aluminum cobalt silicide (Al3Co4Si4) (I-43m, no. 217) | r2SCAN | density of states within about 0.4 eV of the Fermi energy 0.333 states/eV per atom
intermetallic Ba2Pt3 (P-3m1, no. 164) | HSE06 | density of states within about 0.4 eV of the Fermi energy 0.540 states/eV per atom | shear modulus (VRH average) 15.52 GPa | Young's modulus E in the Hill approximation 40.18 GPa | elastic tensor component C11 132.8 GPa | elastic tensor component C12 39.61 GPa | elastic tensor component C13 2.92 GPa
In4Co4BiSb3 (P-43m) | rVV10 | density of states within about 0.4 eV of the Fermi energy 0.764 states/eV per atom
In4Au4BiSb3 (P-43m), on the lattice of In4Ni4BiSb3 | HSE06 | density of states within about 0.4 eV of the Fermi energy 0.394 states/eV per atom
intermetallic WMoCuAl9 (P312, no. 149) | HSE06 | density of states within about 0.4 eV of the Fermi energy 0.391 states/eV per atom
intermetallic Au10ZnAg (C2/m, no. 12) | r2SCAN+D3(BJ) | density of states within about 0.4 eV of the Fermi energy 0.266 states/eV per atom
intermetallic MgMoRh2 (Cmmm, no. 65) | SOGGA | density of states within about 0.4 eV of the Fermi energy 0.651 states/eV per atom
In2Ge2Te7 (Fd-3m, no. 227) | vdW-DF2 | density of states within about 0.4 eV of the Fermi energy 1.178 states/eV per atom